First-principles data

formula	symmetry	system	method	result	measured
AlY2InN4	P-4m2, #115	-	PET-OMat-S (machine-learned potential)	mean atomic volume 15 Å³/atom	-
zinc-blende InP	F-43m	-	PBE+D3(BJ)	formation enthalpy -0.2 eV atom⁻¹	formation enthalpy = -85 kJ/mol (cubic)
Pb3Ge	C2/m, #12	-	DFT (PBE)	formation enthalpy 0.1 eV atom⁻¹	-
ilmenite-type MnGeO3	-	-2.4% uniaxial strain along [0001]	DFT (PBEsol)	calculated direct gap Eg,dir 1.059 eV	-
NiPtCoFe	Pmmm, #47	+2.4% biaxial strain in the (010) plane	DFT (PBEsol)	density of states within about 0.2 eV of the Fermi energy 0.744 states/eV per atom; ⟨vF⟩ 3.580 10⁵ m/s; spin polarization P close to the Fermi level -42.48 %; largest single-site spin moment (m_max) 2.867 μB; total energy per atom referenced to zero strain 10.86 meV atom⁻¹; mean biaxial stress (tension positive) 5.748 GPa	-
CuInGeS4	I-4	+2.4% biaxial strain in the (001) plane, other dimensions held	DFT (LDA)	harmonic average of the effective mass of holes over crystal directions 0.423 mₑ; total energy per atom referenced to zero strain 6.829 meV atom⁻¹; mean biaxial stress (tension positive) 2.068 GPa	-
Mo2WN3	P-3m1, #164	+1.6% biaxial strain in the (0001) plane	DFT (PBEsol)	strain perpendicular to the (0001) plane -0.886 %	-
ZnMgO2	R-3m, #166	-1.2% uniaxial strain along [0001]	MACE-MPA-0 (machine-learned potential)	total energy per atom referenced to zero strain 1.143 meV atom⁻¹; uniaxial tensile stress (negative in compression) -3.069 GPa	-
lacunar spinel AlMo4S8	F-43m, #216	at 4.5 GPa	hybrid DFT (HSE06)	magnetization M 0.1 μB/atom	-
AlIn2Cu3O6	P-3m1, #164	-0.5% biaxial strain in the (10-10) plane	SevenNet-l3i5 (machine-learned potential)	total energy per atom referenced to zero strain 0.559 meV atom⁻¹; mean biaxial stress (tension positive) -1.401 GPa	-
Sr4Ni3Au6Hg13	P-6m2	-	DFT (PBE)	formation enthalpy -0.2 eV atom⁻¹	-
GeSi5N8	Pm	-1% biaxial strain in the (001) plane	DFT (PBEsol)	mean biaxial stress (tension positive) -4.504 GPa	-
rutile-type FeF2	-	+2% biaxial strain in the (001) plane, other dimensions held	rSCAN	largest single-site spin moment (m_max) 3.449 μB	unstrained FeF2 (P42/mnm): ordered moment = 4 μB (for Fe, 23 K)
Zn3SeTe2	I-4m2	+2.4% uniaxial strain along [001]	Stillinger-Weber (force field)	total energy per atom referenced to zero strain 2.645 meV atom⁻¹; uniaxial tensile stress (negative in compression) 1.352 GPa	-
SnGe2N4	R3m, #160	+2.4% biaxial strain in the (0001) plane, other dimensions held	DFT (PBE)	total energy per atom referenced to zero strain 17.96 meV atom⁻¹; mean biaxial stress (tension positive) 10.30 GPa	-
In3P2As	P3m1	+0.75% biaxial strain in the (0001) plane	GFN1-xTB (tight binding)	lowest zone-centre optic mode frequency (negative when imaginary) 29.95 cm-1	-